Calculated properties

RhCu2In intermetallic (#119), neutral Cu vacancy defect (site 2 of 2), 32 atoms per supercell by DFT (r2SCAN) => mean outward NN displacement Δr around the defect -0.018 Å, largest displacement of a host atom 0.117 Å
AgCd2InSe4 (silver cadmium indium selenide) (#42) by hybrid DFT (HSE06) => calculated band gap 1.22 eV